DFT results

[r2SCAN] orthorhombic YF3, substitutional H impurity at the F site, Wyckoff site 8d, coordinated by 3 Y and 8 F at an average distance of 2.55 Å: distance from the H atom to its nearest neighbour, F (charge +2) = 1.12 Å, displacement of the H atom from the lattice site (charge +2) = 1.75 Å, distance from the H atom to its nearest neighbour, Y (charge -1) = 2.21 Å, displacement of the H atom from the lattice site (charge -1) = 0.11 Å, distance from the H atom to its nearest neighbour, Y (charge -2) = 2.13 Å, displacement of the H atom from the lattice site (charge -2) = 0.88 Å